Ga2TeSe (P3m1), 2D sheet, N = 2 layers by PBE+D3(BJ) → valence band maximum below the vacuum level 4.9 eV
MgZn4S5 (magnesium zinc sulfide) (R3m), (11-20) slab, d_slab = 7.8 Å by PBE → valence band maximum below the vacuum level 6.2 eV